1. La6Al2O in Fm-3m: v2-sregTM average DOS within approximately ±0.4 eV of the Fermi level 1.086 states/eV per atom
2. HfGeTe in P4/nmm, (100) facet, 3.8 Å film: PBEsol E_surf 0.94 J/m²
3. Ba2YS3 in C2/m: PBEsol (remark: without LO-TO splitting) highest Γ-point phonon frequency 260 1/cm
4. FeZn2Al6 in P31m, lithium at the zinc position, 1 in 12: PBEsol energy of substitution 0.31 eV
5. CdSnS2 in P63mc, (11-20) surface, 6.0 Å film: r2SCAN E_surf 0.26 J/m²
6. KBaHgSb in F-43m: N12-SX calculated E_g (direct) 1.623 eV
7. Sc4NS in C2/m: LDA average DOS within approximately ±0.2 eV of the Fermi level 0.611 states/eV per atom
8. HgZnS2 in Pna2_1, (010) facet, 11.9 Å film: HSE06 electron affinity 4.16 eV
9. BaPdSbO6 in P312, (11-20) facet, 5.3 Å film: r2SCAN WF 6.81 eV
10. SbSeCl in R-3m, sheet, 3 layers: PBEsol+D3(BJ) conduction-band effective mass 0.18 m_e
11. FrLuS2, (11-20) film, about 8 Å thick (on the ordered crystal's own axes), with Rb for the outermost Fr: HSE06 calculated bandgap 3.20 eV
12. Pd9Al2Bi in P4/mmm, copper at the palladium position (site 1 of 4), 1 in 36: r2SCAN energy of substitution 0.57 eV